With r²SCAN, we obtain for NaAcP₂S₆ (space group P1̄) an avg. Bader charge (Na) of 0.89 e, an avg. Bader charge (Ac) of 2.13 e, an avg. Bader charge (P) of 1.34 e and an avg. Bader charge (S) of -0.95 e.
Calculations on Hf₆FeAs₂ (space group P6̄2m) with r²SCAN yield an avg. Bader charge (Hf) of 0.96 e, an avg. Bader charge (Fe) of -2.02 e and an avg. Bader charge (As) of -1.87 e.